| Crystal | Case | Functional | Remark | Result |
|---|---|---|---|---|
| α-cristobalite SiO2(101) with 4.9 Q3 silanols (single Si-OH) per nm² | reaction O-AlMe(OiPr)* + H2O + H2O → O-Al(OH)(OiPr)* + CH4 + H2O (co-reactant's ligand exchange; following O-H* + AlMe2(OiPr) → O-AlMe(OiPr)* + CH4; the grafted Al is bonded to one O and one OH of the surface), surface cell area 1.63 nm² | RPBE//r²SCAN+rVV10 | not checked against measurements | co-adsorption energy of both molecules before reaction (negative if bound) -0.98 eV; reaction energy (from the separated reactants to the separated products) -1.39 eV; reaction energy (from the separated reactants to the separated products, at the best site found) -1.38 eV; reaction energy (from the separated reactants to the adsorbed products, before desorption) -1.56 eV; desorption energy of both gaseous products 0.17 eV |
| β-Si3N4(0001) substrate with reactive-site densities of 6.0 NH2/nm² and 6.0 NH/nm² | reaction N-MoF5* + NH3 + NH3 → N-MoF4(NH2)* + NH3·HF (co-reactant's ligand exchange; following N-H* + MoF6 → N-MoF5* + HF; the grafted Mo is bonded to one N of the surface; one surface proton has also moved), surface cell area 1.50 nm² | rev-vdW-DF2//r²SCAN+rVV10 | not checked against measurements | co-adsorption energy of both molecules before reaction (negative if bound) -0.85 eV; reaction energy (from the separated reactants to the adsorbed products, before desorption) -0.34 eV |
| H-terminated Si(110) (one H per surface Si atom) | etch step (*Si)(*SiH)2Si(OH) + H2O(g) + NH3(g) → (*Si)(*SiH)Si(OH)2 + *SiH2 + NH3(g) (H2O breaking the Si-Si chain bond, with NH3 as the proton's relay), 1.25 nm² supercell | r²SCAN+rVV10 | not checked against measurements | co-adsorption energy of both molecules before reaction (negative if bound) -0.96 eV; reaction energy (from the separated reactants to the separated products) 0.22 eV; reaction energy (from the separated reactants to the separated products, at the best site found) 0.10 eV; reaction energy (from the separated reactants to the adsorbed products, before desorption) -0.34 eV; desorption energy of the gaseous product 0.55 eV |
| H-covered Si0.5Ge0.5(100) surface (2×1, 1 H on each dimer atom) | etch step (*Ge)2(*GeH)Si(OH) + H2O(g) + H2O(g) → (*Ge)2Si(OH)2 + *GeH2 + H2O(g) (H2O breaking the Si-Ge dimer bond, with a second H2O as the proton's relay), reacting Si: initial d(Si-O) = 1.66 Å, d(Si-Ge) = 2.39, 2.39, 2.46 Å, 2.46 Å bond broken, 1.22 nm² supercell | r²SCAN+rVV10 | not checked against measurements; one random arrangement of the alloy | co-adsorption energy of both molecules before reaction (negative if bound) -0.94 eV; reaction energy (from the separated reactants to the separated products) -1.00 eV; reaction energy (from the separated reactants to the separated products, at the best site found) -1.06 eV; reaction energy (from the separated reactants to the adsorbed products, before desorption) -1.23 eV; desorption energy of the gaseous product 0.23 eV |
| H-terminated Ge(111) (one H per surface Ge atom) | etch step (*Ge)3GeH + H2O(g) + NH3(g) → (*Ge)3Ge(OH) + H2(g) + NH3(g) (H2O replacing H, with NH3 as the proton's relay), 1.25 nm² supercell | r²SCAN+rVV10 | not checked against measurements | co-adsorption energy of both molecules before reaction (negative if bound) -0.59 eV; reaction energy (from the separated reactants to the separated products) -0.03 eV; reaction energy (from the separated reactants to the adsorbed products, before desorption) -0.28 eV; desorption energy of both gaseous products 0.26 eV |